Computed values

Task: estimate the DFT (LDA) result for scheelite NbLaO4 (remark: doubtful: it includes the strain energy of another functional's geometry).
Answer: energy of formation -3.5 eV per atom